AgInS (Ima2) was studied in vdW-DF-cx, where its ΔEf equals -0.14 eV per atom.